Calculated properties

transition-state theory on HSE06-D3(BJ)//r²SCAN+rVV10 predicts that the reaction O-H* + SiMe(OMe)3 + H2O → O-SiMe(OMe)2* + MeOH + H2O (first ligand exchange) on (101) surface of α-cristobalite SiO2 with 4.9 Q³ silanols per nm² (1.63 nm² cell) (remark: r2SCAN+rVV10 missed its lab check on barriers) has a log10 of the first-order rate constant in s⁻¹ for barrier crossing from the adsorbed state at 100 °C of -6.7, a log10 of the first-order rate constant in s⁻¹ for barrier crossing from the adsorbed state at 200 °C of -3.0, a log10 of the first-order rate constant in s⁻¹ for barrier crossing from the adsorbed state at 300 °C of -0.6 and a log10 of the first-order rate constant in s⁻¹ for barrier crossing from the adsorbed state at 400 °C of 1.1.